First-principles data

When the (001) surface plane of orthorhombic BaAg2SnS4 in I222 (12.5 Å thick) is calculated with GGA-PBE, the electron affinity is 4.12 eV.